{"formula": "pristine W(110)", "case": "tris(dimethylamino)silane adsorbed on a full inhibitor layer of (dimethylamino)trimethylsilane (bound by SiMe3(NMe2) → SiC5H14N* + ½ H2; 2.0 per nm²), 1.48 nm² cell", "xc": "r2SCAN+rVV10", "shortest distance from the molecule's N to an inhibitor's H [angstrom]": 2.62, "height of the precursor Si atom above the topmost heavy atom of the undisturbed layer [angstrom]": 1.3, "net Bader charge of the adsorbed molecule [e]": 0.01}
{"formula": "pristine Ru(0001)", "case": "tris(dimethylamino)silane adsorbed on a full inhibitor layer of aniline (bound by aniline → C6H6N* + ½ H2; 1.9 per nm²), 1.57 nm² cell", "xc": "r2SCAN+rVV10", "shortest distance from the molecule's N to an inhibitor's H [angstrom]": 2.31, "height of the precursor Si atom above the topmost heavy atom of the undisturbed layer [angstrom]": 1.7, "net Bader charge of the adsorbed molecule [e]": -0.01}
{"formula": "a-SiO2 slab with 4.1 surface OH per nm²", "case": "(cyclopentadienyl)tris(dimethylamido)hafnium adsorbed on a full inhibitor layer of methanesulfonic acid (bound by MeSO3H + OH* → CH3SO3* + H2O; 3.4 per nm²), 1.45 nm² cell", "xc": "r2SCAN+rVV10", "remark": "one patch of a glass that a learned potential made; the slab has a lower form", "shortest distance from the molecule's N to an inhibitor's H [angstrom]": 2.43, "height of the precursor Hf atom above the topmost heavy atom of the undisturbed layer [angstrom]": 2.2, "net Bader charge of the adsorbed molecule [e]": 0.04}
{"formula": "clean TiN(100)", "case": "tetrakis(dimethylamido)molybdenum adsorbed on a full inhibitor layer of aniline (bound by aniline → C6H6N* + ½ H2; 4.5 per nm²), less one molecule per cell,, 1.78 nm² cell", "xc": "r2SCAN+rVV10", "shortest distance from the molecule's N to an inhibitor's H [angstrom]": 2.42, "height of the precursor Mo atom above the topmost heavy atom of the undisturbed layer [angstrom]": 1.2, "net Bader charge of the adsorbed molecule [e]": 0.40}
{"formula": "a-InGaZnO4 slab with 6.9 surface OH per nm²", "case": "tetrakis(dimethylamido)hafnium adsorbed on a full inhibitor layer of aniline (bound by aniline + OH* → C6H6N* + H2O; 4.3 per nm²), 1.16 nm² cell", "xc": "r2SCAN+rVV10", "remark": "one patch of a glass that a learned potential made; the slab has a lower form", "shortest distance from the molecule's N to an inhibitor's H [angstrom]": 2.48, "height of the precursor Hf atom above the topmost heavy atom of the undisturbed layer [angstrom]": 2.1, "net Bader charge of the adsorbed molecule [e]": 0.00}
{"formula": "pristine Cu(111)", "case": "tetrakis(ethylmethylamido)hafnium adsorbed on a full inhibitor layer of ethanol (bound by EtOH → C2H5O* + ½ H2; 4.7 per nm²), 1.48 nm² cell", "xc": "r2SCAN+rVV10", "shortest distance from the molecule's N to an inhibitor's H [angstrom]": 2.55, "height of the precursor Hf atom above the topmost heavy atom of the undisturbed layer [angstrom]": 4.1, "net Bader charge of the adsorbed molecule [e]": 0.01}